* R3m γ-InSe with 6.25% Cl_Se (Cl concentration 1.1×10²¹ cm⁻³), layered bulk crystal, neutral dopants repeated periodically, site touching 3 In in the upper half of its layer along z, lattice constants of the undoped crystal (r2SCAN+rVV10), SOC excluded: LAK on r2SCAN+rVV10 geometries (remark: not checked against measurements) shift of the valence band maximum on doping, referenced to the host atomic cores -0.125 eV, valence-band-edge spectral weight after doping 94 %, Cl contribution to the valence band maximum 2.5 %, valence-band-edge spin splitting ΔE_v (minority − majority) 0.020 eV
* C-substituted GaAlAs2 (P-4m2, 6.25% of Ga atoms replaced, dopant density 6.8×10²⁰ cm⁻³), atomically ordered alloy, neutral dopants on a regular lattice, r2SCAN cell of the dopant-free crystal, SOC off: r2SCAN meta-GGA (remark: not checked against measurements) shift of the valence band maximum on doping, referenced to the host atomic cores -0.013 eV, valence-band-edge spectral weight after doping 97 %, C contribution to the valence band maximum 0.5 %, valence-band-edge spin splitting ΔE_v (minority − majority) 0.007 eV
* gallium-doped InSb (F-43m) with a dopant concentration of 4.5×10²⁰ atoms/cm³ (3.12% of the indium replaced), ordered doping with neutral centers, lattice parameters constrained to undoped r2SCAN+rVV10 values, excluding spin-orbit coupling: HSE06 on r2SCAN geometries (remark: not checked against measurements) shift of the valence band maximum on doping, referenced to the host atomic cores -0.006 eV, valence-band-edge spectral weight after doping 100 %, Ga contribution to the valence band maximum 0.4 %, ΔE_C on doping (host-core aligned) -0.046 eV, retained spectral weight at the conduction band minimum (CBM) 99 %, Ga share of the CB edge 2.3 %
* tellurium-doped InSb (F-43m) with a dopant concentration of 2.3×10²⁰ atoms/cm³ (1.56% of the antimony replaced), ordered doping with neutral centers, lattice parameters constrained to undoped r2SCAN+rVV10 values, excluding spin-orbit coupling: r2SCAN meta-GGA (remark: not checked against measurements) shift of the valence band maximum on doping, referenced to the host atomic cores -0.028 eV, valence-band-edge spectral weight after doping 99 %, Te contribution to the valence band maximum 0.6 %, ΔE_C on doping (host-core aligned) -0.036 eV, retained spectral weight at the conduction band minimum (CBM) 99 %, Te share of the CB edge 0.7 %
* zinc-doped AlAs (F-43m) with a dopant concentration of 3.4×10²⁰ atoms/cm³ (1.56% of the aluminum replaced), periodically doped with neutral impurities, r2SCAN cell parameters from before doping, excluding SOC: r2SCAN meta-GGA (remark: not checked against measurements) shift of the valence band maximum on doping, referenced to the host atomic cores 0.080 eV, valence-band-edge spectral weight after doping 87 %, Zn contribution to the valence band maximum 2.9 %, ΔE_C on doping (host-core aligned) 0.031 eV, retained spectral weight at the conduction band minimum (CBM) 99 %, Zn share of the CB edge 0.5 %
* MgZnO2 (Pmc2₁) containing 6.6×10²⁰ cm⁻³ Ce dopants on Zn sites (Ce occupancy of 3.12% of the Zn sites), atomically ordered alloy, neutral dopants on a regular lattice, r2SCAN cell of the dopant-free crystal, SOC off: r2SCAN meta-GGA (remark: not checked against measurements; its carriers are neither clearly free nor bound) shift of the valence band maximum on doping, referenced to the host atomic cores -0.019 eV, valence-band-edge spectral weight after doping 94 %, Ce contribution to the valence band maximum 0.0 %, valence-band-edge spin splitting ΔE_v (minority − majority) 0.000 eV, ΔE_C on doping (host-core aligned) 0.002 eV, retained spectral weight at the conduction band minimum (CBM) 94 %
* titanium-doped GaAs (F-43m) with a dopant concentration of 6.9×10²⁰ atoms/cm³ (3.12% of the gallium replaced), ordered doping, neutral -42m-symmetry centers, lattice parameters constrained to undoped r2SCAN values, excluding spin-orbit coupling: TASK on r2SCAN geometries (remark: not checked against measurements; another form is close in energy, and other methods may prefer it) shift of the valence band maximum on doping, referenced to the host atomic cores -0.100 eV, valence-band-edge spectral weight after doping 92 %, Ti contribution to the valence band maximum 4.1 %, valence-band-edge spin splitting ΔE_v (minority − majority) 0.033 eV, ΔE_C on doping (host-core aligned) 0.044 eV, retained spectral weight at the conduction band minimum (CBM) 90 %
* MgZnO2 (Pmc21) with Al on 12.5% of the Zn sites (2.6×10²¹ cm⁻³), ordered alloy, periodic array of neutral dopants, at the undoped r2SCAN lattice, no spin-orbit coupling: TASK on r2SCAN geometries (remark: not checked against measurements) shift of the valence band maximum on doping, referenced to the host atomic cores -0.085 eV, valence-band-edge spectral weight after doping 78 %, Al contribution to the valence band maximum 0.1 %, ΔE_C on doping (host-core aligned) -0.187 eV, retained spectral weight at the conduction band minimum (CBM) 99 %, Al share of the CB edge 1.9 %
* lithium-doped CdTe (F-43m) with a dopant concentration of 9.0×10²⁰ atoms/cm³ (6.25% of the cadmium replaced), ordered doping with neutral centers, lattice parameters constrained to undoped r2SCAN+rVV10 values, excluding spin-orbit coupling: LAK on r2SCAN geometries (remark: not checked against measurements) shift of the valence band maximum on doping, referenced to the host atomic cores 0.044 eV, valence-band-edge spectral weight after doping 98 %, Li contribution to the valence band maximum 0.4 %, ΔE_C on doping (host-core aligned) 0.171 eV, retained spectral weight at the conduction band minimum (CBM) 96 %, Li share of the CB edge 0.6 %
* cubic ZnS (F-43m) with Br on 3.12% of the S sites (8.0×10²⁰ cm⁻³), periodic array of neutral dopants, at the undoped r2SCAN lattice, no spin-orbit coupling: TASK on r2SCAN geometries (remark: not checked against measurements) shift of the valence band maximum on doping, referenced to the host atomic cores -0.055 eV, valence-band-edge spectral weight after doping 97 %, Br contribution to the valence band maximum 0.9 %, ΔE_C on doping (host-core aligned) -0.110 eV, retained spectral weight at the conduction band minimum (CBM) 98 %, Br share of the CB edge 1.0 %
* HfS2 (P-3m1) with Cl on 2.08% of the S sites (6.2×10²⁰ cm⁻³), bulk layered crystal, periodic array of neutral dopants, at the undoped r2SCAN+rVV10 lattice, no spin-orbit coupling: LAK on r2SCAN+rVV10 geometries (remark: not checked against measurements) shift of the valence band maximum on doping, referenced to the host atomic cores -0.062 eV, valence-band-edge spectral weight after doping 97 %, Cl contribution to the valence band maximum 0.6 %, ΔE_C on doping (host-core aligned) -0.027 eV, retained spectral weight at the conduction band minimum (CBM) 89 %, Cl share of the CB edge 0.2 %
* aluminum-doped InSb (F-43m) with a dopant concentration of 4.5×10²⁰ atoms/cm³ (3.12% of the indium replaced), ordered doping with neutral centers, lattice parameters constrained to undoped r2SCAN+rVV10 values, excluding spin-orbit coupling: HSE06 on r2SCAN geometries (remark: not checked against measurements) shift of the valence band maximum on doping, referenced to the host atomic cores -0.015 eV, valence-band-edge spectral weight after doping 99 %, Al contribution to the valence band maximum 0.2 %, ΔE_C on doping (host-core aligned) 0.004 eV, retained spectral weight at the conduction band minimum (CBM) 100 %, Al share of the CB edge 1.1 %